Simulation summary

Formula	Symmetry	Case	Theory	Remark	Result
alpha-quartz SiO2	P3221	Hf on Si's site next to a vacancy of O, net spin 0 μB at charge +2 and 1 μB at charge +1, in a metastable form at charge +2	HISS	one charge is never the lowest (negative U)	mass-weighted atomic displacement between the relaxed +2 and +1 charge states 11.55 amu^½ Å; max. atomic displacement, +2/+1 1.19 Å
single H atom trapped in an O vacancy in amorphous InGaZnO4, cooled at 270 K/ps	-	Fermi level at the conduction band minimum, against ½O2 and ½H2	HSE06 (relaxed in HSE06)	a learned potential made the glass; not checked against measurements	std. dev. of formation energy over sites, q = +1 0.41 eV
Si(110) covered with hydrogen except at the reacting site	-	band of the rock of SiH2 bonded to Cl and Ge (one mode per cell) at the reacting site after the step SiH2Cl2(g) → SiH2Cl* + Cl* (at two bonded surface atoms (bare Ge and bare Ge)), 1.3 nm² cell	rev-vdW-DF2	the product may have lower forms	vibrational frequency in the harmonic approximation 467 cm⁻¹
bare Ru(0001) slab	-	Ru atom (in C14H16Ru; bonded to 10 C, and to Ru of the surface) of reacted Ru(EtCp)2 (split into C14H16Ru (on Ru) and 2 × H (on Ru)), coverage 0.99 per nm²	PBEsol ΔSCF on r²SCAN+rVV10 geometries	its lab check passed, but had no case like this; other products may be lower; less sure for a transition metal in a compound	Ru 3d5/2 core-level binding energy relative to E_F (calibrated against one experimental peak) 280.31 eV; ruthenium 3d5/2 core-electron binding energy shift (ΔCEBE) from the same level in the substrate 0.32 eV